First-principles data

Crystal & Space group & Case & Functional & Remark & Result \\
\hline
ScSb3Te6 & R-3m & antimony antisite on the tellurium site (Sb_{Te}), 6c site (0, 0, 0.21) & r²SCAN+rVV10 with HSE06 band edges & - & (0/-1) charge transition level above the VBM 0.02 eV; (0/-1) charge transition level below the CBM 0.96 eV \\
antiperovskite Ca3SnO & - & interstitial tin (Sn_{i}) & DD-RSH-CAM & - & (0/-1) charge transition level above the VBM 0.06 eV; (0/-1) charge transition level below the CBM 0.14 eV \\
CuAu-I ordered InGaAs2 & - & beryllium–carbon complex (Be_{Ga}–C_{As}), alloy with ordered site occupancy & HSE06 & - & total magnetization for charge state q = -2 0 μB \\
zinc-blende gallium(III) arsenide & - & silicon–vacancy complex (Si_{As}–V_{As}) & HSE06 & shallow levels aren't counted & highest charge state in which the defect is stable 2 e; minimum stable defect charge q -2 e \\